Computed values

compound & case & functional & remark & result \\
\hline
a bilayer of WSSe (S-W-Se from the bottom) on MoSSe (Se-Mo-S from the bottom) in AbA BcB stacking & sites lettered from the bottom, anions in capitals, strained to a common lattice & HSE06 on r2SCAN+rVV10 geometries & not checked against measurements & valence band maximum relative to the vacuum above (at Γ) -5.033 eV; share of the valence band maximum on layer 1 from the bottom 40 %; share of the valence band maximum on layer 2 from the bottom 60 %; conduction band minimum relative to the vacuum above (at K) -3.700 eV; share of the conduction band minimum on layer 1 from the bottom 100 %; share of the conduction band minimum on layer 2 from the bottom 0.00 % \\
multilayer WSe₂ with 6 layers ordered AbA, BcB, CaC, AbA, BcB, CaC from the bottom up & stacking written from the bottom layer up, anion sites capitalized & rev-vdW-DF2 & not checked against measurements & valence band maximum relative to the vacuum above -5.168 eV; conduction band minimum relative to the vacuum above -4.203 eV \\
a 5-layer stack of MoS2 in AbA BcB CaC AcA BaB stacking & sites lettered from the bottom, anions in capitals & HSE06 on r2SCAN+rVV10 geometries & not checked against measurements & valence band maximum relative to the vacuum above (at Γ) -5.727 eV; share of the valence band maximum on layer 1 from the bottom 3 %; share of the valence band maximum on layer 2 from the bottom 21 %; share of the valence band maximum on layer 3 from the bottom 40 %; share of the valence band maximum on layer 4 from the bottom 30 %; share of the valence band maximum on layer 5 from the bottom 6 % \\
pair of Ga₂S₃ monolayers isostructural with α-In₂Se₃ and stacked fourfold side to fourfold side as AcBbA (lower) and BcCaB (upper) & stacking written from the bottom layer up, anion sites capitalized & rev-vdW-DF2 with spin-orbit coupling & not checked against measurements & valence band maximum relative to the vacuum above (at 0.31 of the way from Γ to M) -6.957 eV; share of the valence band maximum on layer 1 from the bottom 2 %; share of the valence band maximum on layer 2 from the bottom 98 %; conduction band minimum relative to the vacuum above (at Γ) -5.462 eV; share of the conduction band minimum on layer 1 from the bottom 50 %; share of the conduction band minimum on layer 2 from the bottom 50 % \\
3-layer stack of WSi2N4 in AbBcBbA BcCaCcB CaAbAaC stacking & stacking written from the bottom layer up, anion sites capitalized & r2SCAN+rVV10 & not checked against measurements & valence band maximum relative to the vacuum above (at Γ) -4.940 eV; share of the valence band maximum on layer 1 from the bottom 90 %; share of the valence band maximum on layer 2 from the bottom 10 %; share of the valence band maximum on layer 3 from the bottom 0.00 %; conduction band minimum relative to the vacuum above (at K) -2.960 eV; share of the conduction band minimum on layer 1 from the bottom 0.00 % \\
4-layer stack of BN in Ab Ca Ac Ca stacking & stacking written from the bottom layer up, anion sites capitalized & LDA & not checked against measurements & valence band maximum relative to the vacuum above -6.126 eV; conduction band minimum relative to the vacuum above -1.990 eV \\
double-layer α-In₂Se₃ with an AcBbA lower layer (4-fold side up) and a BcCaB upper layer (4-fold side down) & stacking written from the bottom layer up, anion sites capitalized & rev-vdW-DF2 with spin-orbit coupling & not checked against measurements; a layer's own planes slip at some shifts, so it may keep its form only by symmetry & valence band maximum relative to the vacuum above (at Γ) -6.423 eV; share of the valence band maximum on layer 1 from the bottom 1 %; share of the valence band maximum on layer 2 from the bottom 99 %; conduction band minimum relative to the vacuum above (at Γ) -5.999 eV; share of the conduction band minimum on layer 1 from the bottom 48 %; share of the conduction band minimum on layer 2 from the bottom 52 % \\
two-layer SnS₂ with antiparallel alignment and atomic planes ordered AbC AcB from bottom to top & under +2% biaxial strain, stacking listed bottom to top, anions in uppercase & optB86b-vdW & not checked against measurements & valence band maximum relative to the vacuum above -6.886 eV; conduction band minimum relative to the vacuum above -5.566 eV \\
an SnS-type monolayer of SnSe & at -2% strain along the zigzag axis with the other axis held, relaxed from a polar start & PBEsol & not checked against measurements; it has no polar well & valence band maximum relative to the vacuum above -3.978 eV; conduction band minimum relative to the vacuum above -3.544 eV \\
5-layer stack of WS2 in AbA CaC AcA BaB AbA stacking & stacking written from the bottom layer up, anion sites capitalized & rev-vdW-DF2 & not checked against measurements & valence band maximum relative to the vacuum above -5.312 eV; conduction band minimum relative to the vacuum above -4.258 eV \\
antiparallel HfS₂/ZrS₂ heterobilayer with AbC BaC stacking (HfS₂ on top) & registry given bottom first, anions in caps, strained to a shared lattice constant a & r2SCAN+rVV10 & not checked against measurements & valence band maximum relative to the vacuum above (at Γ) -6.752 eV; share of the valence band maximum on layer 1 from the bottom 51 %; share of the valence band maximum on layer 2 from the bottom 49 %; conduction band minimum relative to the vacuum above (at M) -5.340 eV; share of the conduction band minimum on layer 1 from the bottom 99 %; share of the conduction band minimum on layer 2 from the bottom 1 % \\
a bilayer of H-WSTe (S-W-Te from the bottom) on MoSe2 in AbA BaB stacking & sites lettered from the bottom, anions in capitals, strained to a common lattice & HSE06 on r2SCAN+rVV10 geometries & not checked against measurements & valence band maximum relative to the vacuum above (at Γ) -4.021 eV; share of the valence band maximum on layer 1 from the bottom 54 %; share of the valence band maximum on layer 2 from the bottom 46 %; conduction band minimum relative to the vacuum above (at 0.56 of the way from Γ to K) -2.862 eV; share of the conduction band minimum on layer 1 from the bottom 4 %; share of the conduction band minimum on layer 2 from the bottom 96 % \\